Crystal & Case & Functional & Remark & Result \\
\hline
m-HfO2(-111), clean surface & etch step COF2(g) → COF (on 1 Hf and 1 O) + F (on 1 Hf) (COF2 breaking its C-F bond), 1.31 nm² cell & r2SCAN+rVV10 & - & ZPE correction to E_ads before reaction 0.04 eV; zero-point contribution to the reaction energy, referenced to the separated reactants and taken to the product 0.07 eV \\
Si(100)-(2×1), with one Cl on each dimer atom & etch step (*Ge)2(*SiCl)SiCl + Cl2(g) → (*Ge)2SiCl2 + *SiCl2 (Cl2 breaking the Si-Si dimer bond; Ge in place of two of the site's Si neighbours), 1.18 nm² cell & r2SCAN+rVV10 & - & ZPE correction to E_ads before reaction 0.01 eV; zero-point contribution to the reaction energy, referenced to the separated reactants and taken to the product 0.05 eV \\
(101)-oriented α-cristobalite SiO2 with 4.9 single surface silanol groups per square nanometer & etch step (*O)3Zr(OH) + HF(g) → (*O)3ZrF + H2O(g) (HF replacing OH; Zr in place of the reacting Si atom), 1.63 nm² cell & r2SCAN+rVV10 & a lower adsorbed state, with the proton already passed, may exist & ΔE_ZPE of adsorption into the pre-reaction state 0.08 eV \\